Computed values

[PBEsol] 4H-Ag (P63/mmc), neutral Ag vacancy (site 2 of 2), 36-atom cell, from the pure elements (remark: doubtful): formation enthalpy = 1.0 eV
[r²SCAN] cubic Li2AgIn (F-43m), neutral Li-on-In antisite (Li_In), 32-atom cell, from the pure elements: formation enthalpy = 0.9 eV
[PBE] rhombohedral MgInAlO4 (R3m), neutral Al interstitial (Al_i), 28-atom cell, from the pure elements: formation enthalpy = 3.4 eV
[SevenNet-l3i5 (machine-learned potential)] orthorhombic ordered Ge0.5Si0.5O2 (Cmmm), neutral O vacancy (V_O) (next to 1 Ge and 2 Si), under +2% of biaxial strain in the (001) plane ({001} on the underlying tetragonal axes), 24-atom cell, from the pure elements: formation enthalpy = 4.4 eV
[PBE] 9R Li, neutral monovacancy (V_Li) (site 2 of 2), 48-atom cell, from the pure elements (remark: doubtful: it includes the strain energy of another functional's geometry): formation enthalpy = 0.7 eV
[LDA] Zr2Ge2PCl (P4mm), neutral Cl-on-Ge antisite, 24-atom cell, from the pure elements (remark: doubtful: it includes the strain energy of another functional's geometry): formation enthalpy = 0.5 eV
[LDA] 3R-GaSe, neutral Se interstitial (Se_i), 28-atom cell, Se-rich (remark: doubtful: it includes the strain energy of another functional's geometry): formation enthalpy = 0.9 eV
[MACE-MPA-0 (machine-learned potential)] orthorhombic HfPtSi2 (Pmn21), neutral Pt vacancy (V_Pt), 32-atom cell, from the pure elements: formation enthalpy = 1.7 eV
[PBEsol] rock-salt CsCl (Fm-3m), neutral Cs vacancy, 32-atom cell, Cs-rich: formation enthalpy = 5.2 eV
[PET-OMat-S (machine-learned potential)] InGaTe2 (Pm), neutral Ga vacancy (site 3 of 3), 24-atom cell, from the pure elements: formation enthalpy = 0.3 eV
[PET-OMat-S (machine-learned potential)] orthorhombic CoNi2Al3 (Cmmm), neutral Al vacancy (V_Al) (next to 2 Co and 6 Ni), 24-atom cell, from the pure elements: formation enthalpy = 2.6 eV
[PBE+D4] LuIn2GaO6 (R3), neutral In-on-Ga antisite, 40-atom cell, from the pure elements (remark: doubtful: it includes the strain energy of another functional's geometry): formation enthalpy = 0.5 eV
[MACE-MPA-0 (machine-learned potential)] Cu3Au-type Pt3Pb, neutral Pt vacancy (V_Pt), 32-atom cell, Pb-rich: formation enthalpy = 0.2 eV
[SevenNet-l3i5 (machine-learned potential)] HfTiC2 (R-3m), neutral O interstitial, 28-atom cell, from the pure elements: formation enthalpy = 1.2 eV
[PET-OMAD-S+D3(BJ) (machine-learned potential)] tetragonal LaZnSbO (P4/nmm), neutral Sb vacancy (V_Sb), 32-atom cell, from the pure elements: formation enthalpy = 1.3 eV
[PET-OMat-S (machine-learned potential)] trigonal InGa2N3 (P3m1), neutral N vacancy (V_N) (site 3 of 6), 36-atom cell, from the pure elements: formation enthalpy = 2.3 eV
[PBE] tetragonal ordered Cd0.25Zn0.75O (P-4m2), neutral Cd interstitial (Cd_i), 32-atom cell, from the pure elements (remark: doubtful): formation enthalpy = 3.2 eV
[MACE-MPA-0 (machine-learned potential)] HfZrN2 (P-6m2), neutral N vacancy, 36-atom cell, from the pure elements: formation enthalpy = 3.1 eV
[PBE] Sc2InGaO6 (P-3m1), neutral Ga-on-Sc antisite, 30-atom cell, from the pure elements (remark: doubtful: it includes the strain energy of another functional's geometry): formation enthalpy = 3.8 eV
[SevenNet-l3i5 (machine-learned potential)] trigonal GeSSe (P3m1), neutral S vacancy (V_S) (site 2 of 2), 24-atom cell, from the pure elements (remark: doubtful: it includes the strain energy of another functional's geometry): formation enthalpy = 0.9 eV
[LDA] trigonal ordered Si0.0625Ge0.9375 (P3m1), neutral Ge vacancy (V_Ge) (site 12 of 15), 48-atom cell, Ge-rich (remark: doubtful: it includes the strain energy of another functional's geometry): formation enthalpy = 2.9 eV
[r²SCAN+D3(BJ)-ATM] C49 ZrSi2, neutral interstitial B atom (B_i), 30-atom cell, Si-rich (remark: doubtful: it includes the strain energy of another functional's geometry): formation enthalpy = 2.5 eV
[SevenNet-l3i5+D3(BJ) (machine-learned potential)] Li2CaSiO4 (I-42m), neutral Ca-on-Li antisite, 32-atom cell, from the pure elements: formation enthalpy = 2.2 eV
[PBE] In2GaSb3 (P3m1), neutral Li interstitial, 24-atom cell, from the pure elements (remark: doubtful: it includes the strain energy of another functional's geometry): formation enthalpy = -0.1 eV